First-principles data

Task: estimate the DFT (PBEsol) result for Ag2SiS3 [P21/c].
Answer: electron effective mass 0.23 electron masses